Relaxed structures from a DFT study of these cases:
- the reaction Ti* + CF3COOH(g) → Ti(CF3COO)* + H* (on O) at a top Ti atom (originally bonded to 5 O) on bare anatase TiO2(101)
- a top Ti atom (originally bonded to 5 O) carrying 1 CF3COO (the surface has 1 H on its O atoms) on bare anatase TiO2(101)

They can include metastable forms and reference structures, such as a clean host or a free molecule. Learned potentials proposed many of the starting structures, and made any amorphous part.

A slab (C2F3HO130Ti64), relaxed in r2SCAN+rVV10 with the first 48 atoms held:
200
Lattice="12.7285 0 0 -3.7716 12.1569 0 0 0 32.5" pbc="T T F"
O 11.499 0.903 6
O 6.255 2.423 6
O 1.01 3.942 6
O 8.494 5.462 6
O 3.249 6.982 6
O -1.995 8.501 6
O 5.488 10.021 6
O 0.244 11.54 6
O 8.688 0.63 6.66
O 3.443 2.15 6.66
O 10.927 3.67 6.66
O 5.682 5.189 6.66
O 0.438 6.709 6.66
O 7.922 8.229 6.66
O 2.677 9.748 6.66
O -2.568 11.268 6.66
Ti 2.732 0.33 6.878
Ti 10.216 1.849 6.878
Ti 4.971 3.369 6.878
Ti -0.273 4.889 6.878
Ti 7.211 6.408 6.878
Ti 1.966 7.928 6.878
Ti 9.45 9.448 6.878
Ti 4.205 10.967 6.878
Ti 12.449 0.203 7.408
O 1.151 1.494 7.402
Ti 7.205 1.722 7.408
O 8.635 3.014 7.402
Ti 1.96 3.242 7.408
O 3.39 4.533 7.402
Ti 9.444 4.762 7.408
O -1.854 6.053 7.402
Ti 4.199 6.281 7.408
O 5.63 7.573 7.402
Ti -1.045 7.801 7.408
O 0.385 9.092 7.402
Ti 6.439 9.32 7.408
O 7.869 10.612 7.402
Ti 1.194 10.84 7.408
O 2.624 12.132 7.402
O 10.98 1.286 8.378
O 5.735 2.806 8.378
O 0.491 4.326 8.378
O 7.974 5.845 8.378
O 2.73 7.365 8.378
O -2.515 8.884 8.378
O 4.969 10.404 8.378
O -0.276 11.924 8.378
O 9.787 4.504 9.449
O -0.697 7.55 9.447
O 6.778 9.072 9.444
O 7.551 1.465 9.462
O 2.303 2.991 9.451
O 4.54 6.028 9.45
O 1.543 10.586 9.462
O -3.707 12.111 9.451
Ti 11.383 0.986 10.323
Ti 6.153 2.493 10.319
Ti 0.897 4.025 10.322
Ti 8.374 5.537 10.32
Ti 3.136 7.067 10.322
Ti -2.102 8.595 10.32
Ti 5.36 10.115 10.303
Ti 0.146 11.62 10.32
O 4.701 1.224 10.384
O -0.549 2.745 10.379
O 6.938 4.259 10.382
O 1.692 5.786 10.378
O 9.179 7.303 10.373
O 3.932 8.825 10.384
O -1.307 10.345 10.382
O 6.169 11.861 10.384
O 2.375 0.596 10.927
O 9.858 2.11 10.944
O 4.612 3.632 10.93
O -0.634 5.154 10.93
O 6.851 6.669 10.915
O 1.61 8.191 10.943
O 9.095 9.714 10.92
O 3.848 11.229 10.942
Ti 8.435 0.819 11.031
Ti 3.186 2.341 10.99
Ti 10.669 3.86 10.988
Ti 5.42 5.372 10.988
Ti 0.18 6.897 10.985
Ti 7.68 8.407 10.963
Ti 2.42 9.933 11.029
Ti -2.82 11.467 10.99
O 12.234 0.354 11.846
O 1.746 3.399 11.846
O 9.231 4.913 11.843
O 3.99 6.439 11.846
O -1.248 7.961 11.84
O 6.221 9.479 11.839
O 6.995 1.876 11.854
O 0.986 10.997 11.854
O 7.999 8.168 12.918
O 8.764 0.558 12.993
O 3.517 2.093 12.956
O 11.011 3.61 12.956
O 5.763 5.139 12.956
O 0.52 6.645 12.955
O 2.767 9.695 12.994
O -2.49 11.219 12.958
Ti 6.52 9.257 13.732
Ti 12.569 0.107 13.813
Ti 7.346 1.61 13.816
Ti 2.086 3.147 13.813
Ti 9.565 4.649 13.81
Ti 4.323 6.193 13.81
O 10.395 6.409 13.848
Ti -0.897 7.724 13.806
Ti 1.345 10.741 13.817
O 5.901 0.34 13.878
O 0.655 1.855 13.874
O 8.141 3.372 13.871
O 2.895 4.898 13.871
O 5.13 7.945 13.884
O -0.099 9.46 13.873
O 7.362 10.974 13.885
O 11.06 1.226 14.421
O 5.812 2.749 14.414
O 0.573 4.263 14.436
O 8.066 5.778 14.419
O 2.809 7.302 14.421
Ti 8.895 7.518 14.4
O -2.424 8.828 14.382
O -0.197 11.867 14.424
Ti 4.377 1.464 14.481
Ti -0.867 2.979 14.482
Ti 6.607 4.492 14.479
Ti 1.37 6.019 14.481
O 5.06 10.334 14.491
Ti -1.628 10.595 14.482
Ti 3.612 9.047 14.588
Ti 5.862 12.098 14.591
O 2.961 2.506 15.35
O 10.442 4.014 15.35
O 5.202 5.545 15.349
O -0.034 7.073 15.349
O 7.457 8.561 15.277
O 8.19 0.995 15.375
O 2.181 10.116 15.376
O -3.061 11.606 15.354
O 4.768 1.18 16.425
O -0.486 2.68 16.433
O 6.997 4.206 16.425
O 1.768 5.743 16.437
O 9.283 7.302 16.383
O -1.252 10.282 16.427
O 3.912 8.711 16.496
O 6.269 11.905 16.496
Ti 7.647 8.417 17.136
O -1.17 5.55 17.345
Ti 8.546 0.731 17.4
O 1.852 0.969 17.388
Ti 3.286 2.253 17.391
O 9.344 2.505 17.417
Ti 10.763 3.758 17.395
O 4.097 4.011 17.399
Ti 5.525 5.315 17.39
Ti 0.313 6.835 17.395
O 6.351 7.039 17.398
O 1.079 8.563 17.427
Ti 2.539 9.856 17.401
O 8.602 10.04 17.443
Ti -2.741 11.363 17.401
O 3.337 11.607 17.41
O 6.184 9.505 17.609
Ti 10.066 6.676 17.829
Ti 5.527 0.619 17.927
Ti 0.282 2.124 17.932
Ti 7.755 3.653 17.925
Ti 2.526 5.165 17.937
Ti -0.485 9.751 17.933
O 7.043 1.849 18.143
O 1.807 3.349 18.149
O 9.296 4.895 18.135
Ti 4.764 8.221 18.101
O 1.03 10.96 18.135
Ti 6.987 11.232 18.107
O 12.299 0.301 18.168
O 4.051 6.386 18.177
O -1.224 7.909 18.155
O 4.232 1.559 18.799
O 11.727 3.096 18.801
O 6.502 4.641 18.806
O 1.22 6.108 18.804
O 8.608 7.553 18.822
O -1.77 10.689 18.808
O 9.436 0.071 18.85
O 3.437 9.204 18.852
H 8.013 6.977 19.324
O 5.808 8.366 19.914
O 7.106 10.228 19.939
C 6.646 9.164 20.402
F 7.659 7.467 21.707
C 7.185 8.725 21.788
F 8.161 9.512 22.221
F 6.194 8.734 22.685

A slab (C2F3HO130Ti64), relaxed in r2SCAN+rVV10 with the first 48 atoms held:
200
Lattice="12.7285 0 0 -3.7716 12.1569 0 0 0 32.5" pbc="T T F"
O 11.499 0.903 6
O 6.255 2.423 6
O 1.01 3.942 6
O 8.494 5.462 6
O 3.249 6.982 6
O -1.995 8.501 6
O 5.488 10.021 6
O 0.244 11.54 6
O 8.688 0.63 6.66
O 3.443 2.15 6.66
O 10.927 3.67 6.66
O 5.682 5.189 6.66
O 0.438 6.709 6.66
O 7.922 8.229 6.66
O 2.677 9.748 6.66
O -2.568 11.268 6.66
Ti 2.732 0.33 6.878
Ti 10.216 1.849 6.878
Ti 4.971 3.369 6.878
Ti -0.273 4.889 6.878
Ti 7.211 6.408 6.878
Ti 1.966 7.928 6.878
Ti 9.45 9.448 6.878
Ti 4.205 10.967 6.878
Ti 12.449 0.203 7.408
O 1.151 1.494 7.402
Ti 7.205 1.722 7.408
O 8.635 3.014 7.402
Ti 1.96 3.242 7.408
O 3.39 4.533 7.402
Ti 9.444 4.762 7.408
O -1.854 6.053 7.402
Ti 4.199 6.281 7.408
O 5.63 7.573 7.402
Ti -1.045 7.801 7.408
O 0.385 9.092 7.402
Ti 6.439 9.32 7.408
O 7.869 10.612 7.402
Ti 1.194 10.84 7.408
O 2.624 12.132 7.402
O 10.98 1.286 8.378
O 5.735 2.806 8.378
O 0.491 4.326 8.378
O 7.974 5.845 8.378
O 2.73 7.365 8.378
O -2.515 8.884 8.378
O 4.969 10.404 8.378
O -0.276 11.924 8.378
O 2.302 2.99 9.45
O 9.788 4.504 9.449
O 4.538 6.027 9.45
O -0.697 7.55 9.449
O 6.777 9.073 9.444
O -3.707 12.112 9.449
O 7.552 1.465 9.463
O 1.544 10.585 9.463
Ti 11.383 0.988 10.322
Ti 6.153 2.495 10.32
Ti 0.894 4.027 10.321
Ti 8.377 5.539 10.32
Ti 3.135 7.065 10.322
Ti -2.104 8.591 10.32
Ti 5.37 10.113 10.314
Ti 0.137 11.624 10.311
O 4.701 1.221 10.385
O -0.55 2.747 10.378
O 6.938 4.259 10.382
O 1.691 5.786 10.379
O 9.18 7.302 10.375
O 3.929 8.826 10.381
O -1.306 10.345 10.381
O 6.169 11.863 10.384
O 2.376 0.594 10.925
O 9.858 2.11 10.946
O 4.612 3.631 10.927
O -0.634 5.154 10.935
O 6.85 6.669 10.912
O 1.611 8.192 10.947
O 9.094 9.715 10.914
O 3.848 11.229 10.948
Ti 8.434 0.819 11.03
Ti 3.186 2.343 10.989
Ti 10.668 3.86 10.992
Ti 5.422 5.373 10.988
Ti 0.179 6.899 10.991
Ti 7.674 8.41 10.968
Ti 2.429 9.929 11.017
Ti -2.823 11.463 10.988
O 12.236 0.357 11.844
O 1.747 3.4 11.844
O 9.23 4.91 11.842
O 3.991 6.444 11.845
O -1.248 7.964 11.842
O 6.219 9.477 11.842
O 6.995 1.876 11.854
O 0.986 10.994 11.853
O 8 8.171 12.908
O 8.763 0.558 12.996
O 3.516 2.096 12.955
O 11.008 3.61 12.961
O 5.757 5.136 12.952
O 0.521 6.651 12.96
O 2.769 9.694 13.005
O -2.493 11.214 12.952
Ti 12.57 0.117 13.808
Ti 7.346 1.613 13.819
Ti 2.08 3.15 13.811
Ti 9.569 4.655 13.811
Ti 4.318 6.185 13.81
O 10.397 6.406 13.842
Ti -0.907 7.716 13.811
Ti 6.551 9.252 13.768
Ti 1.318 10.757 13.775
O 5.896 0.341 13.873
O 0.65 1.862 13.868
O 8.142 3.368 13.875
O 2.89 4.902 13.867
O 5.122 7.95 13.895
O -0.097 9.461 13.879
O 7.361 10.98 13.882
O 11.06 1.23 14.424
O 5.811 2.75 14.416
O 0.571 4.265 14.436
O 8.058 5.779 14.392
O 2.808 7.303 14.434
Ti 8.878 7.522 14.406
O -2.427 8.827 14.386
O -0.2 11.869 14.415
Ti 4.374 1.471 14.48
Ti -0.873 2.984 14.494
Ti 6.61 4.494 14.476
Ti 1.365 6.022 14.492
O 5.065 10.331 14.515
Ti -1.637 10.591 14.48
Ti 3.63 9.037 14.569
Ti 5.86 12.098 14.588
O 2.956 2.507 15.346
O 5.198 5.541 15.342
O 7.474 8.559 15.27
O -3.048 11.63 15.342
O 8.18 0.987 15.378
O 10.44 4.024 15.356
O -0.046 7.067 15.353
O 2.173 10.14 15.381
O 4.764 1.182 16.424
O -0.486 2.693 16.442
O 7.01 4.224 16.42
O 1.759 5.741 16.438
O 9.264 7.258 16.366
O -1.26 10.286 16.427
O 3.871 8.728 16.532
O 6.274 11.925 16.496
Ti 7.784 8.394 17.213
Ti 2.45 9.913 17.267
Ti 8.554 0.752 17.405
O 1.848 0.984 17.379
Ti 3.273 2.263 17.389
O 9.341 2.506 17.427
Ti 10.775 3.799 17.405
O 4.09 4.01 17.374
Ti 5.506 5.288 17.39
O -1.152 5.54 17.39
Ti 0.271 6.822 17.402
O 6.32 7.063 17.371
O 1.065 8.583 17.402
O 8.594 10.098 17.372
Ti -2.733 11.393 17.395
O 3.322 11.609 17.421
O 6.208 9.503 17.599
Ti 5.525 0.643 17.93
Ti 0.273 2.141 17.947
Ti 7.759 3.667 17.927
Ti 2.522 5.188 17.94
Ti 9.962 6.721 17.914
Ti -0.515 9.732 17.936
Ti 4.899 8.192 18.009
O 7.039 1.852 18.146
O 9.284 4.894 18.146
O 1.028 10.96 18.142
Ti 6.994 11.237 18.086
O 12.3 0.317 18.183
O 1.81 3.358 18.161
O 4.057 6.382 18.162
O -1.217 7.914 18.159
O 8.661 7.68 18.715
O 4.223 1.569 18.801
O 11.723 3.104 18.815
O 6.463 4.61 18.796
O 1.228 6.133 18.81
O -1.782 10.702 18.806
O 9.421 0.045 18.85
O 3.405 9.2 18.882
H 3.472 9.599 19.753
O 5.739 8.403 19.892
O 7.155 10.175 19.902
C 6.689 9.103 20.336
C 7.323 8.565 21.644
F 7.356 7.235 21.655
F 8.556 9.028 21.817
F 6.567 8.977 22.68

A slab (C2F3HO130Ti64), relaxed in r2SCAN+rVV10 with the first 48 atoms held:
200
Lattice="12.7285 0 0 -3.7716 12.1569 0 0 0 32.5" pbc="T T F"
O 11.499 0.903 6
O 6.255 2.423 6
O 1.01 3.942 6
O 8.494 5.462 6
O 3.249 6.982 6
O -1.995 8.501 6
O 5.488 10.021 6
O 0.244 11.54 6
O 8.688 0.63 6.66
O 3.443 2.15 6.66
O 10.927 3.67 6.66
O 5.682 5.189 6.66
O 0.438 6.709 6.66
O 7.922 8.229 6.66
O 2.677 9.748 6.66
O -2.568 11.268 6.66
Ti 2.732 0.33 6.878
Ti 10.216 1.849 6.878
Ti 4.971 3.369 6.878
Ti -0.273 4.889 6.878
Ti 7.211 6.408 6.878
Ti 1.966 7.928 6.878
Ti 9.45 9.448 6.878
Ti 4.205 10.967 6.878
Ti 12.449 0.203 7.408
O 1.151 1.494 7.402
Ti 7.205 1.722 7.408
O 8.635 3.014 7.402
Ti 1.96 3.242 7.408
O 3.39 4.533 7.402
Ti 9.444 4.762 7.408
O -1.854 6.053 7.402
Ti 4.199 6.281 7.408
O 5.63 7.573 7.402
Ti -1.045 7.801 7.408
O 0.385 9.092 7.402
Ti 6.439 9.32 7.408
O 7.869 10.612 7.402
Ti 1.194 10.84 7.408
O 2.624 12.132 7.402
O 10.98 1.286 8.378
O 5.735 2.806 8.378
O 0.491 4.326 8.378
O 7.974 5.845 8.378
O 2.73 7.365 8.378
O -2.515 8.884 8.378
O 4.969 10.404 8.378
O -0.276 11.924 8.378
O 7.549 1.466 9.45
O 2.303 2.99 9.447
O 9.787 4.508 9.449
O 4.54 6.03 9.448
O -0.698 7.549 9.449
O 6.781 9.071 9.45
O -3.708 12.108 9.447
O 1.543 10.584 9.465
Ti 11.384 0.987 10.322
Ti 6.138 2.503 10.322
Ti 0.896 4.026 10.321
Ti 8.378 5.546 10.321
Ti 3.132 7.069 10.319
Ti -2.104 8.59 10.322
Ti 5.364 10.109 10.314
Ti 0.151 11.61 10.32
O 4.701 1.221 10.381
O -0.55 2.747 10.378
O 6.938 4.263 10.379
O 1.693 5.785 10.38
O 9.177 7.306 10.377
O 3.933 8.823 10.386
O -1.307 10.342 10.382
O 6.169 11.862 10.38
O 2.374 0.594 10.923
O 9.856 2.113 10.934
O 4.613 3.631 10.925
O -0.632 5.154 10.933
O 6.852 6.673 10.921
O 1.61 8.191 10.942
O 9.094 9.713 10.927
O 3.848 11.228 10.941
Ti 8.428 0.824 10.993
Ti 3.182 2.332 10.985
Ti 10.668 3.861 10.988
Ti 5.426 5.375 10.984
Ti 0.179 6.898 10.991
Ti 7.672 8.417 10.979
Ti 2.426 9.931 11.043
Ti -2.819 11.464 10.985
O 12.239 0.358 11.841
O 6.994 1.874 11.844
O 1.749 3.394 11.84
O 9.234 4.922 11.843
O 3.99 6.443 11.845
O -1.252 7.957 11.844
O 6.221 9.473 11.846
O 0.989 10.994 11.859
O 3.521 2.089 12.949
O 5.765 5.136 12.941
O 7.998 8.17 12.948
O -2.485 11.215 12.95
O 8.764 0.564 12.961
O 11.005 3.612 12.954
O 0.524 6.654 12.96
O 2.768 9.679 13.003
Ti 12.578 0.107 13.808
Ti 7.328 1.619 13.816
Ti 2.089 3.144 13.806
Ti 9.57 4.663 13.811
Ti 4.317 6.195 13.795
Ti -0.902 7.719 13.813
Ti 6.537 9.242 13.769
Ti 1.362 10.721 13.82
O 5.91 0.328 13.879
O 0.657 1.855 13.868
O 8.144 3.374 13.857
O 2.892 4.9 13.862
O 10.385 6.418 13.866
O 5.138 7.935 13.899
O -0.096 9.455 13.875
O 7.369 10.975 13.864
O 11.063 1.226 14.412
O 5.817 2.74 14.404
O 0.57 4.261 14.411
O 8.062 5.785 14.423
Ti 8.88 7.536 14.448
O -2.426 8.829 14.402
O -0.191 11.862 14.417
Ti 4.37 1.45 14.476
Ti -0.868 2.981 14.479
Ti 6.62 4.491 14.458
Ti 1.369 6.014 14.487
O 2.82 7.294 14.464
O 5.059 10.338 14.459
Ti -1.621 10.593 14.474
Ti 5.851 12.106 14.489
Ti 3.633 9.037 14.632
O 2.963 2.496 15.34
O 10.444 4.019 15.347
O 5.201 5.522 15.325
O 7.451 8.591 15.337
O -3.047 11.614 15.342
O 8.206 0.985 15.356
O -0.039 7.071 15.352
O 2.193 10.103 15.39
O 4.776 1.167 16.422
O -0.477 2.691 16.425
O 7.008 4.196 16.402
O 1.718 5.687 16.429
O 9.269 7.287 16.419
O -1.232 10.285 16.421
O 6.268 11.852 16.429
O 4.002 8.771 16.528
Ti 5.498 5.303 17.321
O 6.345 7.046 17.349
Ti 7.659 8.376 17.25
Ti 8.539 0.74 17.404
O 1.863 0.961 17.37
Ti 3.298 2.238 17.389
O 9.344 2.496 17.402
Ti 10.762 3.76 17.393
O 4.094 3.986 17.371
O -1.173 5.544 17.376
Ti 0.307 6.827 17.397
O 1.108 8.552 17.418
Ti 2.569 9.84 17.407
O 8.591 10.087 17.386
Ti -2.709 11.361 17.388
O 3.353 11.602 17.416
Ti 5.532 0.602 17.926
Ti 0.29 2.13 17.926
Ti 7.742 3.668 17.924
Ti 2.511 5.144 17.925
Ti 10.048 6.676 17.871
Ti -0.465 9.738 17.925
Ti 7.024 11.275 17.926
O 4.008 6.372 18.025
O 7.058 1.835 18.145
O 9.285 4.885 18.135
O -1.199 7.906 18.147
O 6.297 9.456 18.063
O 1.047 10.949 18.136
O 12.322 0.311 18.164
O 1.817 3.324 18.164
Ti 4.761 8.174 18.217
O 9.497 0.041 18.806
O 4.243 1.545 18.799
O 11.725 3.084 18.795
O 6.45 4.626 18.764
O 1.232 6.105 18.802
O 8.671 7.618 18.822
O -1.758 10.671 18.799
O 3.438 9.194 18.886
H 8.131 7.33 19.653
O 5.43 7.602 19.986
C 6.121 6.789 20.676
F 4.235 5.328 20.826
O 7.343 6.735 20.77
C 5.276 5.81 21.532
F 5.994 4.783 21.966
F 4.78 6.463 22.593

A slab (C2F3HO130Ti64), relaxed in r2SCAN+rVV10 with the first 48 atoms held:
200
Lattice="12.7285 0 0 -3.7716 12.1569 0 0 0 32.5" pbc="T T F"
O 11.499 0.903 6
O 6.255 2.423 6
O 1.01 3.942 6
O 8.494 5.462 6
O 3.249 6.982 6
O -1.995 8.501 6
O 5.488 10.021 6
O 0.244 11.54 6
O 8.688 0.63 6.66
O 3.443 2.15 6.66
O 10.927 3.67 6.66
O 5.682 5.189 6.66
O 0.438 6.709 6.66
O 7.922 8.229 6.66
O 2.677 9.748 6.66
O -2.568 11.268 6.66
Ti 2.732 0.33 6.878
Ti 10.216 1.849 6.878
Ti 4.971 3.369 6.878
Ti -0.273 4.889 6.878
Ti 7.211 6.408 6.878
Ti 1.966 7.928 6.878
Ti 9.45 9.448 6.878
Ti 4.205 10.967 6.878
Ti 12.449 0.203 7.408
O 1.151 1.494 7.402
Ti 7.205 1.722 7.408
O 8.635 3.014 7.402
Ti 1.96 3.242 7.408
O 3.39 4.533 7.402
Ti 9.444 4.762 7.408
O -1.854 6.053 7.402
Ti 4.199 6.281 7.408
O 5.63 7.573 7.402
Ti -1.045 7.801 7.408
O 0.385 9.092 7.402
Ti 6.439 9.32 7.408
O 7.869 10.612 7.402
Ti 1.194 10.84 7.408
O 2.624 12.132 7.402
O 10.98 1.286 8.378
O 5.735 2.806 8.378
O 0.491 4.326 8.378
O 7.974 5.845 8.378
O 2.73 7.365 8.378
O -2.515 8.884 8.378
O 4.969 10.404 8.378
O -0.276 11.924 8.378
O 2.301 2.99 9.449
O 4.539 6.029 9.446
O 6.776 9.073 9.442
O -3.708 12.111 9.449
O 7.553 1.465 9.464
O 9.789 4.504 9.45
O -0.696 7.55 9.451
O 1.544 10.585 9.464
Ti 11.382 0.987 10.321
Ti 6.156 2.49 10.319
Ti 0.894 4.023 10.321
Ti 8.376 5.538 10.321
Ti 3.138 7.073 10.32
Ti -2.111 8.597 10.311
Ti 5.366 10.114 10.312
Ti 0.148 11.616 10.321
O 4.702 1.221 10.385
O -0.549 2.746 10.379
O 6.94 4.258 10.381
O 1.69 5.788 10.376
O 9.182 7.302 10.376
O 3.931 8.826 10.384
O -1.307 10.342 10.382
O 6.169 11.864 10.384
O 2.374 0.594 10.926
O 9.859 2.111 10.95
O 4.611 3.632 10.92
O -0.633 5.154 10.937
O 6.851 6.668 10.912
O 9.094 9.713 10.91
O 3.848 11.23 10.946
Ti 8.436 0.818 11.038
Ti 3.188 2.34 10.986
Ti 10.668 3.86 10.992
Ti 5.42 5.368 10.981
Ti 0.187 6.894 10.984
O 1.611 8.191 10.952
Ti 7.671 8.41 10.968
Ti 2.423 9.936 11.035
Ti -2.819 11.467 10.987
O 12.236 0.357 11.844
O 1.747 3.402 11.844
O 9.232 4.909 11.844
O 3.991 6.44 11.84
O -1.251 7.962 11.845
O 6.223 9.483 11.839
O 6.995 1.877 11.856
O 0.982 10.991 11.856
O 3.519 2.098 12.949
O 5.756 5.131 12.944
O 8 8.173 12.909
O 8.765 0.558 12.997
O 11.013 3.613 12.968
O 0.517 6.647 12.968
O 2.772 9.702 12.999
O -2.497 11.21 12.952
Ti 12.565 0.11 13.807
Ti 7.353 1.605 13.82
Ti 2.08 3.139 13.81
Ti 9.567 4.653 13.814
Ti 4.335 6.208 13.8
O 10.395 6.407 13.847
Ti -0.934 7.733 13.766
Ti 6.54 9.253 13.763
Ti 1.347 10.732 13.822
O 5.904 0.334 13.883
O 0.648 1.865 13.863
O 8.147 3.366 13.88
O 2.887 4.906 13.867
O 5.13 7.949 13.881
O -0.102 9.451 13.879
O 7.364 10.982 13.886
O 11.061 1.23 14.429
O 5.812 2.747 14.412
O 8.054 5.777 14.378
O 2.811 7.308 14.417
Ti 8.866 7.521 14.41
O -2.43 8.825 14.391
O -0.2 11.867 14.403
Ti 4.38 1.459 14.469
Ti -0.871 2.983 14.497
O 0.581 4.263 14.468
Ti 6.604 4.487 14.467
Ti 1.397 6.009 14.468
O 5.063 10.335 14.503
Ti -1.628 10.599 14.478
Ti 3.619 9.053 14.604
Ti 5.865 12.097 14.607
O 2.954 2.496 15.339
O 5.204 5.548 15.333
O 7.466 8.563 15.272
O -3.045 11.63 15.343
O 8.189 0.996 15.381
O 10.448 4.031 15.366
O -0.062 7.066 15.369
O 2.168 10.102 15.385
O 4.759 1.17 16.414
O -0.497 2.669 16.448
O 7.007 4.228 16.417
O 1.789 5.804 16.449
O 9.234 7.23 16.361
O -1.239 10.3 16.42
O 3.916 8.716 16.504
O 6.267 11.907 16.503
Ti 7.736 8.382 17.212
O 4.065 4.033 17.324
Ti 0.185 6.871 17.256
Ti 8.554 0.726 17.41
O 1.852 0.978 17.383
Ti 3.271 2.231 17.38
O 9.349 2.501 17.438
Ti 10.765 3.778 17.408
Ti 5.56 5.344 17.378
O -1.143 5.53 17.425
O 6.331 7.042 17.377
Ti 2.542 9.839 17.419
O 8.588 10.09 17.366
Ti -2.752 11.365 17.389
O 3.333 11.603 17.411
O 1.088 8.532 17.481
O 6.201 9.497 17.633
Ti 5.531 0.614 17.912
Ti 0.277 2.123 17.945
Ti 7.749 3.647 17.923
Ti 2.617 5.143 17.865
Ti 9.926 6.714 17.91
Ti -0.487 9.762 17.931
O 7.037 1.844 18.133
O 9.279 4.881 18.144
O -1.232 7.916 18.083
Ti 4.808 8.249 18.115
O 1.028 10.96 18.137
Ti 6.988 11.216 18.121
O 12.307 0.31 18.188
O 1.818 3.36 18.159
O 4.037 6.381 18.194
O 8.66 7.685 18.718
O 4.235 1.573 18.784
O 11.756 3.126 18.824
O 6.461 4.604 18.789
O -1.787 10.676 18.8
O 9.433 0.057 18.86
O 1.148 6.005 18.888
O 3.452 9.209 18.862
H 0.56 5.426 19.391
O 5.826 8.37 19.923
O 7.172 10.193 19.919
C 6.748 9.099 20.358
F 7.423 7.264 21.721
C 7.434 8.593 21.652
F 8.695 9.015 21.731
F 6.761 9.077 22.711
